How well do first-principles methods describe Ca3Bi2 (P-3m1)?

Formation energy: calculated: PBEsol+D3(BJ) -0.904 eV/atom; DFT-PBEsol -0.874 eV/atom; PET-OMAD-S (machine-learned potential) -0.88 eV/atom; r²SCANh -1.074 eV/atom; SevenNet-0 (machine-learned potential) -0.875 eV/atom; DFT (r2SCAN) -1.036 eV/atom; r²SCAN+rVV10 -1.029 eV/atom | measured: -448 kJ/mol, or -0.928 eV/atom (formation enthalpy, La2O3 type (D5_2), 298 K)